r2SCAN+rVV10 gives K2SiN2 (space group Ibam) (no spin) a mean atomic volume of 16.1 Å^3/atom.